tetragonal P42/nmc HfO$_2$ with Dy substituting 12.5% of the cation sites and charge-compensating vacancies on 3.12% of the O sites, unstressed, disorder represented by a single Hf$_{28}$Dy$_4$O$_{62}$ quasirandom cell by LDA (remark: the same calculation in r2SCAN+rVV10 missed its lab check; the tetragonal cell is distorted, and is tetragonal only on average; the cell is held, and may deform if free) → average clamped static dielectric constant 31.9, smallest principal component of the clamped static dielectric tensor 29.3, intermediate principal static dielectric constant at constant strain 31.0, highest principal static relative permittivity at constant strain 35.5
Ge1 Si3 (space group P$\bar{4}$m2), Mg$_{\mathrm{Ge}}$, alloy with an ordered atomic arrangement by r2SCAN (remark: the spin is unsure) → number of unpaired electrons (q = -1) 1, number of unpaired electrons (q = -2) 0.0, on-site magnetic moment of Mg in the -1 charge state, integrated over the PAW sphere 0.02 Bohr magnetons
gas-phase electron-impact dissociative ionization CrO$_2$(OH)$_2$ + e⁻ → OH⁺ + CrO$_2$(OH) + 2e⁻ by ωB97M-V//ωB97X-D3(BJ) (remark: not checked against measurements; unsure, as CCSD(T) disagrees; the double hybrid and the other functionals disagree) → thermodynamic energy threshold E$_{thr}$ at 0 K 16.16 eV
t-Hf$_{0.5}$Zr$_{0.5}$O$_2$ (P42/nmc), Hf$_{16}$Zr$_{16}$O$_{64}$ SQS supercell, one configuration, matched to the polar phase's (101) plane at +3% biaxial strain, own lowest-energy orientation by LDA (remark: the same calculation in r2SCAN+rVV10 missed its lab check; the tetragonal cell is distorted, and is tetragonal only on average) → average clamped static dielectric constant 28.8, static ε$_{zz}$ at fixed strain, z along the film normal and the fourfold axis at about 45° to z 24.6, smallest principal component of the clamped static dielectric tensor 20.3, intermediate principal static dielectric constant at constant strain 31.0, highest principal static relative permittivity at constant strain 35.0
Cu2O (space group Pn-3m), Ta on Cu's site by r2SCAN with HSE06 band edges (remark: spin-orbit coupling matters here, and is left out; less sure for a partly filled d or f shell; an unsure finite-size correction) → E(+3/0) - E$_{VBM}$ 0.61 eV, E$_{CBM}$ - E(+3/0) 1.42 eV
*Al(C$_2$H$_5$)$_3$Br + *TiBr$_3$ → *Al(C$_2$H$_5$)$_2$Br + *Ti(C$_2$H$_5$)Br$_3$ on Al-terminated Al$_3$Ti(110) by harmonic transition-state theory on r2SCAN+rVV10//rev-vdW-DF2 (remark: the same calculation in rev-vdW-DF2 missed its lab check on barriers; may include the slab's own magnetism; the program warned about an electronic state; the barrier may be too low, as DFT didn't follow the whole path; a reactant or product has no intact minimum) → log₁₀(k$_1$/s⁻¹), forward step, per site with θ = 1 for each adsorbed reactant, T = 200 °C 5.8, log₁₀(k$_1$/s⁻¹), forward step, per site with θ = 1 for each adsorbed reactant, T = 300 °C 6.9, log₁₀(k$_1$/s⁻¹), forward step, per site with θ = 1 for each adsorbed reactant, T = 400 °C 7.6
gaseous NbEt5 by PBE0-D3(BJ) → permanent electric dipole moment 1.94 D, HOMO energy, E$_{HOMO}$ -6.60 eV, calculated H-L gap 5.14 eV, vibrational zero-point energy 844.7 kJ mol⁻¹, standard entropy S° at 298 K 557 J/(mol K), harmonic wavenumber of the strongest infrared band 3024 cm-1
amorphous In-Ga-Zn-O (In:Ga:Zn = 4:2:3), Zn atom (neighbours O at 1.99, 2.00, 2.04 and 2.06 Å; nearest metal Zn at 3.05 Å; 3.54 Å from the defect) at interstitial H (charge +1; as a hydroxyl; nearest metals Zn at 2.5 Å, In at 2.6 Å, Ga at 2.6 Å, In at 3.3 Å and Ga at 3.4 Å) by r2SCAN (remark: such values missed their lab check; a learned potential made the glass; includes a lasting rearrangement of the glass) → nuclear quadrupole coupling constant C_Q of ⁶⁷Zn 35.7 MHz, asymmetry parameter of the nuclear quadrupole interaction 0.22
Ti (single atom) / free-standing pristine 1L 1T-PtS$_2$ by HSE06+rVV10 on r2SCAN+rVV10 geometries (remark: not checked against measurements; may not be converged; a trap on the path costs more to leave) → permeation barrier across the sheet, referenced to the landing site 0.61 eV
the reaction CNH* → NH* + C* on Al/Sc-terminated Al3Sc(111) by RPBE//rev-vdW-DF2 → reaction barrier measured from the adsorbed reactant 0.37 eV
surface reaction IrF$_6$* + Si* ⟶ IrF$_5$* + SiF* on the Ir(111) slab by harmonic transition-state theory on r2SCAN+rVV10//rev-vdW-DF2 (remark: the same calculation in rev-vdW-DF2 missed its lab check on barriers) → log₁₀(k$_1$/s⁻¹), forward step, per site with θ = 1 for each adsorbed reactant, T = 200 °C 7.8, log₁₀(k$_1$/s⁻¹), forward step, per site with θ = 1 for each adsorbed reactant, T = 300 °C 8.7, log₁₀(k$_1$/s⁻¹), forward step, per site with θ = 1 for each adsorbed reactant, T = 400 °C 9.3, log10 of the backward rate constant in site⁻¹ s⁻¹ at 300 °C and unit coverages -17.0
the gas-phase dissociation Mo(NtBu)2Me⁺ → Mo(NtBu)2 + CH3⁺ by ωB97M-V//ωB97X-D3(BJ) (remark: not checked against measurements; a ground state's spin is unsure) → ΔE of dissociation at 0 K 6.12 eV